First-principles data

r²SCAN predicts that ThSi2-type BaGe2 (space group I41/amd) has a bulk modulus of 44 GPa.
GW (G0W0 from HSE06) gives C2Br3N (space group Cmc21) (under 3 GPa pressure) a theoretical smallest direct gap of 5.579 eV.
PBEsol gives Zr2TiCo3Cu6 (space group Fmmm) (+0.8% biaxial strain in the (001) plane) a volume of 13 Å³/atom.
DSH predicts that MgY2SiN4 (space group I-42m) has a theoretical smallest direct gap of 3.494 eV.
LDA gives tin telluride (SnTe2) (space group I4/mcm) a density of states within about 0.2 eV of the Fermi level of 0.224 states/eV per atom, a shear modulus (Hill average) of 14.66 GPa, a Young's modulus (Hill average) of 39.97 GPa, an elastic constant C11 of 69.72 GPa, an elastic constant C12 of 59.92 GPa and an elastic constant C13 of 35.36 GPa.
PBEsol gives hafnium zirconium titanium nitride (HfZr2TiN2) (space group Pm) a formation energy of -1.4 eV/atom.
PBEsol predicts that terbium platinum silicide (TbPt2Si2) (space group I4/mmm) has a formation energy of -1.1 eV/atom.
MACE-MPA-0 (machine-learned potential) gives FeCo3Pd intermetallic (space group P21/m) a bulk modulus of 167 GPa.